Task: estimate the GLLB-SC result for CBr3F [No. 62] (pressure: 3 GPa).
Answer: calculated direct gap E_g,dir 5.033 eV